DFT results

the gas-phase reaction InCl3(CO) → InCl3 + CO
functional: ωB97M(2)//PBE0-D3(BJ)
remark: this method missed its lab check
ΔH_diss(298 K) of the bond: 34.1 kJ mol⁻¹

gas-phase reaction IrCp(chd) → IrCp + chd, chd: 1,3-cyclohexadiene
functional: PBE0-D3(BJ)
remark: not checked against measurements
ΔH_diss(298 K) of the bond: 465.7 kJ mol⁻¹
entropy of reaction at 298 K and 1 bar: 210 J/(mol K)

gas-phase reaction Sn(iPr)Cl3 → SnCl3 + iPr
functional: ωB97M-V//PBE0-D3(BJ)
ΔH_diss(298 K) of the bond: 261.0 kJ mol⁻¹
ΔG (298 K, 1 bar): 204 kJ mol⁻¹
ΔG (500 K, 1 bar): 164 kJ mol⁻¹
ΔG (700 K, 1 bar): 125 kJ mol⁻¹

gas-phase reaction PbH4 → PbH3 + H
functional: r²SCAN-D4//PBE0-D3(BJ)
ΔH_diss(298 K) of the bond: 267.9 kJ mol⁻¹

the gas-phase reaction Ru(Me-amd)2(CO)2 → Ru(Me-amd)2(CO) + CO, Me-amd: N,N'-dimethylacetamidinato
functional: CCSD(T)//PBE0-D3(BJ)
ΔH_diss(298 K) of the bond: 172.8 kJ mol⁻¹

the gas-phase reaction CoCp(CO)(PH3) → CoCp(PH3) + CO
functional: ωB97M(2)//PBE0-D3(BJ)
remark: this method missed its lab check; far from the other functionals
ΔH_diss(298 K) of the bond: 305.9 kJ mol⁻¹

gas-phase reaction CH2F2 → CHF2 + H
functional: CCSD(T)//PBE0-D3(BJ)
ΔH_diss(298 K) of the bond: 425.2 kJ mol⁻¹

gas-phase reaction TeI2 → TeI + I
functional: ωB97M-V//PBE0-D3(BJ)
remark: spin-orbit coupling is treated only roughly
ΔH_diss(298 K) of the bond: 133.5 kJ mol⁻¹
ΔG (298 K, 1 bar): 100 kJ mol⁻¹
ΔG (500 K, 1 bar): 76 kJ mol⁻¹
ΔG (700 K, 1 bar): 52 kJ mol⁻¹

gas-phase reaction Re(CF3)(CO)5 → Re(CF3)(CO)4 + CO
functional: PBE0-D3(BJ)
remark: not checked against measurements
ΔH_diss(298 K) of the bond: 178.1 kJ mol⁻¹
entropy of reaction at 298 K and 1 bar: 144 J/(mol K)

the gas-phase reaction Zr(NMe2)3(OSiH3) → Zr(NMe2)2(OSiH3) + NMe2
functional: r²SCAN-D4//PBE0-D3(BJ)
remark: not checked against measurements
ΔH_diss(298 K) of the bond: 343.1 kJ mol⁻¹

gas-phase reaction AsH2(iBu) → AsH2 + iBu
functional: r²SCAN-D4//PBE0-D3(BJ)
ΔH_diss(298 K) of the bond: 232.7 kJ mol⁻¹

the gas-phase reaction IrCp(CO)(NMe3) → IrCp(CO) + NMe3
functional: PBE0-D3(BJ)
remark: not checked against measurements; a ground state's spin is unsure
ΔH_diss(298 K) of the bond: 154.8 kJ mol⁻¹
entropy of reaction at 298 K and 1 bar: 189 J/(mol K)